## MoOI2 adsorbed on the Mo (111) facet
rev-vdW-DF2 results
remark: a bond is so stretched that an adsorbate may be little more than its pieces
ZPE change on adsorption: 0.02 eV
net charge of the adsorbed species by Bader analysis: -1.49 e
adsorption-induced work function shift Δφ for a surface area of 1.2 nm² per adsorbate: -0.09 eV
highest-frequency harmonic mode of the adsorbate: 501 cm-1

## CH3NCO adsorbed on the Cu (111) facet
rev-vdW-DF2 results
ZPE change on adsorption: 0 eV
net charge of the adsorbed species by Bader analysis: -0.57 e
adsorption-induced work function shift Δφ for a surface area of 0.9 nm² per adsorbate: 0.09 eV
highest-frequency harmonic mode of the adsorbate: 3015 cm-1

## RuF5 adsorbed on the Ru (0001) facet
rev-vdW-DF2 results
ZPE change on adsorption: 0.01 eV
net charge of the adsorbed species by Bader analysis: -1.45 e
adsorption-induced work function shift Δφ for a surface area of 1.02 nm² per adsorbate: 1.15 eV
highest-frequency harmonic mode of the adsorbate: 604 cm-1

## adsorbed I atom on the Si-terminated HfSi(210) surface (b < c < a)
rev-vdW-DF2 results
ZPE change on adsorption: 0.01 eV
net charge of the adsorbed species by Bader analysis: -0.52 e
adsorption-induced work function shift Δφ for a surface area of 1.07 nm² per adsorbate: 0.50 eV
highest-frequency harmonic mode of the adsorbate: 129 cm-1

## cyclo-CH2CH2CH2CHCH/NiAl(110) (Al/Ni termination)
rev-vdW-DF2 results
ZPE change on adsorption: 0.01 eV
net charge of the adsorbed species by Bader analysis: -0.04 e
adsorption-induced work function shift Δφ for a surface area of 0.94 nm² per adsorbate: -0.62 eV
highest-frequency harmonic mode of the adsorbate: 3087 cm-1

## CH3 adsorbed on Al/Ir-terminated IrAl(110)
rev-vdW-DF2 results
ZPE change on adsorption: 0.16 eV
net charge of the adsorbed species by Bader analysis: -0.19 e
adsorption-induced work function shift Δφ for a surface area of 1.02 nm² per adsorbate: -0.11 eV
highest-frequency harmonic mode of the adsorbate: 3035 cm-1

## Al(C2H5)3 adsorbate on the Al/Rh-terminated RhAl(110) facet
rev-vdW-DF2 results
ZPE change on adsorption: 0 eV
net charge of the adsorbed species by Bader analysis: 0.27 e
adsorption-induced work function shift Δφ for a surface area of 1.01 nm² per adsorbate: -0.46 eV
highest-frequency harmonic mode of the adsorbate: 2990 cm-1

## SiI3N(CH3)2(ads) on Mo5Si3(110) with Si termination
rev-vdW-DF2 results
ZPE change on adsorption: 0 eV
net charge of the adsorbed species by Bader analysis: -0.02 e
adsorption-induced work function shift Δφ for a surface area of 1.01 nm² per adsorbate: -0.76 eV
highest-frequency harmonic mode of the adsorbate: 3034 cm-1